{"formula": "SiCl4 adsorbate on a bare m-WO3(001) slab", "case": "molecular adsorption, coverage 0.92 nm⁻²", "xc": "r2SCAN+rVV10", "E_def,surf [eV]": 0.04, "adsorbate strain energy (distortion/interaction analysis) [eV]": 0.02, "E_int between the deformed adsorbate and surface [eV]": -0.61, "E_c^nl contribution to E_ads [eV]": -0.39, "ΔZPE of adsorption [eV]": 0.02, "harmonic wavenumber of the highest-frequency adsorbate mode [cm⁻¹]": 623}
{"formula": "OH adsorbed on TiN(111) whose next N layer is made up entirely of O, with one H per three O, attached to O", "case": "molecular adsorption, coverage 1.08 nm⁻²", "xc": "r2SCAN+rVV10", "remark": "an idealized termination; at best metastable, as a reacted form is lower in r2SCAN+rVV10; a bond of the surface opens", "E_def,surf [eV]": 2.64, "adsorbate strain energy (distortion/interaction analysis) [eV]": 0.01, "E_int between the deformed adsorbate and surface [eV]": -5.69, "E_c^nl contribution to E_ads [eV]": 0.03, "ΔZPE of adsorption [eV]": 0.11, "harmonic wavenumber of the highest-frequency adsorbate mode [cm⁻¹]": 3851}
{"formula": "CHF3/NiSi(010), clean surface, Pnma setting (b shortest)", "case": "molecular adsorption, coverage 0.89 nm⁻²", "xc": "r2SCAN+rVV10", "remark": "the thin slab distorts; the surface is metastable, as it has a lower form", "E_def,surf [eV]": 0.00, "adsorbate strain energy (distortion/interaction analysis) [eV]": 0.00, "E_int between the deformed adsorbate and surface [eV]": -0.27, "E_c^nl contribution to E_ads [eV]": -0.16, "ΔZPE of adsorption [eV]": 0.01, "harmonic wavenumber of the highest-frequency adsorbate mode [cm⁻¹]": 3084}
{"formula": "pyrrole adsorbed on Co(0001), with a full layer of H in fcc hollows", "case": "molecular adsorption, coverage 1.19 nm⁻²", "xc": "r2SCAN+rVV10", "E_def,surf [eV]": 0.01, "adsorbate strain energy (distortion/interaction analysis) [eV]": 0.00, "E_int between the deformed adsorbate and surface [eV]": -0.53, "E_c^nl contribution to E_ads [eV]": -0.34}